Task: estimate the HSE06 ΔSCF on r²SCAN+rVV10 geometries result for a C atom (bonded to 2 H, N and C; one of 2 alike) of intact adsorbed SiH3(NEt2) on amorphous HfO2 with 6.7 OH per nm² (coverage 0.84 per nm²) (remark: not checked against measurements; one small patch, and a learned potential made the glass).
Answer: core-level C 1s binding-energy shift (relative to C bonded to 2 H, N and C in gaseous SiH3(NEt2)) -0.96 eV

Q: What does r²SCAN on HSE06 geometries give for Re$_{Al}$ in α-Al$_2$O$_3$ (charge -1, spin 1/2, about C1 symmetry, nucleus: Al with 6 O at 1.81 to 2.00 Å, 3.28 Å from the atom with the most spin) (remark: the isotropic part lacks core polarization)?
A: The ²⁷Al isotropic hyperfine coupling constant is 9.72 MHz and the ²⁷Al dipolar hyperfine coupling b (A$_∥$ = a$_{iso}$ + 2b) is 0.77 MHz.

Q: What does optB86b-vdW on r²SCAN geometries give for Ge migration by the vacancy mechanism in Ti2CN (I41/amd) (an ordered alloy, on Ti's site, paired with a vacancy of Ti) (remark: not checked against measurements; activation energies built on it missed their lab check)?
A: The barrier to long-range 3D migration is 3.96 eV and the highest saddle-point energy for solute jumps, relative to the most stable solute–vacancy pair is 1.75 eV.

Q: What does LAK on r²SCAN geometries give for a Ga atom (with a share of the trapped electrons; neighbours O at 1.88, 1.89 and 1.93 Å; nearest metal Ga at 2.45 Å; 5.11 Å from the defect) at interstitial H (charge -1; as a hydroxyl; nearest metals Ga at 2.3 Å, Ga at 2.5 Å, Ga at 2.7 Å, Ga at 2.8 Å and Ga at 3.0 Å) in amorphous Ga$_2$O$_3$ (a-Ga$_2$O$_3$) (remark: such values missed their lab check; a learned potential made the glass; metals trap two of the electrons; includes a lasting rearrangement of the glass)?
A: The gallium-71 quadrupolar coupling C_Q is -29.0 MHz and the EFG asymmetry parameter η is 0.44.

Task: estimate the GGA-PBEsol result for Mn diffusion along the Σ27 (115)[1-10] symmetric tilt grain boundary in fcc Cu (remark: the same calculation in r2SCAN missed its lab check).
Answer: activation enthalpy of diffusion in the [1-10] direction, including any defect formation enthalpy 1.72 eV and activation enthalpy of diffusion in the [55-2] direction, including any defect formation enthalpy 1.89 eV

Q: What does rev-vdW-DF2 give for the decomposition of SiHCl$_3$* to SiCl$_3$* + H* over silicon-terminated Mo$_3$Si(110) with preadsorbed nitrogen (11.8 atoms/nm²) (surface cell area 1.35 nm²) (remark: the layer has a lower arrangement that the search missed; the surface itself rearranges; counts from the reactant's rearranged layer; may include a further rebuilding of the surface)?
A: The d(Si–H) at the transition state for the bond being cleaved is 1.57 angstrom, the magnitude of the TS imaginary frequency with the slab atoms held fixed is 220 cm-1, the transition-state net Bader charge of the adsorbate is -0.20 e and the zero-point energy correction to the forward activation energy is -0.07 eV.

Task: estimate the r²SCAN result for an O atom (bonded to 1 In and 3 Zn; 3.59 Å from the defect) at an O vacancy (charge +2; the missing O was bonded to 1 In and 3 Zn; nearest metals Zn at 1.8 Å, In at 2.5 Å, Zn at 2.5 Å, Zn at 2.6 Å and In at 3.3 Å) in non-crystalline In-Zn oxide of metal composition In:Zn = 1:2 (remark: not checked against measurements; a learned potential made the glass; includes a lasting rearrangement of the glass; without the cell's charged background, about 0.2 eV higher per unit of positive charge; with the core hole its sign may differ).
Answer: O 1s binding energy shift without final-state effects, relative to the O average in the defect-free film 0.08 eV and O 1s binding energy shift in the initial-state approximation, relative to the same atom without the defect 0.05 eV

Q: What does binary-encounter-Bethe (BEB) theory on G0W0 levels//ωB97X-D3(BJ) give for gaseous InH2Cl (name: chlorodihydridoindium) (remark: this method missed its lab check)?
A: The peak value of the total electron ionisation cross-section Q$_{ion}$ is 8.69 Å².